At the GGA-PBE level, MoGeSi [Cmcm] (+1% biaxial strain in the (010) plane) (remark: doubtful) shows a density of states within about 0.2 eV of the Fermi level of 0.132 states/eV per atom. According to GGA-PBE, CRe3Sn [Pm-3m] has a density of states within about 0.2 eV of the Fermi level of 1.016 states/eV per atom. According to GGA-PBE, C5Nb4Ta [R-3m] (+2.25% shear deformation between [11-20] and [0001]) has a density of states within about 0.2 eV of the Fermi level of 0.385 states/eV per atom, an energy relative to the unstrained cell of 4.341 meV/atom and a shear stress of 5.450 GPa. At the r2SCAN meta-GGA level, L12 Ni3Pt (with the lattice vectors of PtCu3) shows a density of states within about 0.2 eV of the Fermi level of 1.319 states/eV per atom, a mean Fermi velocity of 2.752 10⁵ m/s, a spin polarisation near the Fermi level of -74.83 % and a largest spin moment on one atom of 0.920 μB. According to SCAN, Cd2P2Pb [P-4m2] has a density of states within about 0.2 eV of the Fermi level of 0.380 states/eV per atom. At the DFT-LDA level, HfTi2N3 [I4/mmm] (+2.25% biaxial strain in the (001) plane) shows a density of states within about 0.2 eV of the Fermi level of 0.408 states/eV per atom. At the GGA-PBE level, KLaO6Ru2 [P4/mmm] (-1.2% uniaxial deformation along [001]) shows a density of states within about 0.2 eV of the Fermi level of 0.659 states/eV per atom, an energy relative to the unstrained cell of 1.276 meV/atom and a uniaxial stress, positive in tension of -2.130 GPa. According to GGA-PBE, WReS2Te2 [P-6m2] (at 6 GPa) has a density of states within about 0.2 eV of the Fermi level of 0.367 states/eV per atom. At the GGA-PBE level, CaNbO6Sc2 [R32] (pressurized to 9 GPa) shows a density of states within about 0.2 eV of the Fermi level of 0.447 states/eV per atom. At the DFT-LDA level, N2NbTi [P4/mmm] shows a density of states within about 0.2 eV of the Fermi level of 0.433 states/eV per atom and a mean Fermi velocity of 8.359 10⁵ m/s. At the GGA-PBEsol level, Ru5Ir [R32] (-1% uniaxial strain along [11-20]) shows a density of states within about 0.2 eV of the Fermi level of 0.815 states/eV per atom, an energy relative to the unstrained cell of 2.301 meV/atom and a uniaxial stress, positive in tension of -5.500 GPa. According to DFT-LDA, a sheet of ZrSeTe (+1% biaxial strain in its plane) (remark: doubtful) has a density of states within about 0.2 eV of the Fermi level of 0.223 states/eV per atom. At the RPBE level, CPtSiSn [P3m1] (pressurized to 12 GPa) shows a density of states within about 0.2 eV of the Fermi level of 0.276 states/eV per atom. According to SCAN, Br2InP2V [P-6m2] (-0.5% (0001) biaxial strain) has a density of states within about 0.2 eV of the Fermi level of 0.532 states/eV per atom. At the TPSS level, NiRh5 [P-6m2] shows a density of states within about 0.2 eV of the Fermi level of 1.816 states/eV per atom. According to GGA-PBE, rock-salt HfN [Fm-3m] (+1.2% (001) biaxial strain) has a density of states within about 0.2 eV of the Fermi level of 0.304 states/eV per atom and a mean Fermi velocity of 10.78 10⁵ m/s.